Si:Cd (Fd-3m, [Cd] = 7.7×10²⁰ cm⁻³, 1.56% of Si sites), ordered doping, neutral -43m-symmetry centers, lattice parameters constrained to those of the undoped r2SCAN crystal / r²SCAN (remark: not checked against measurements) / average Cd nearest-neighbor distance 2.513 Å / Cd off-centering distance 0.00 Å / net magnetic moment per dopant 0.54 Bohr magnetons / average nearest-neighbor distance of the replaced atom in the undoped crystal 2.357 Å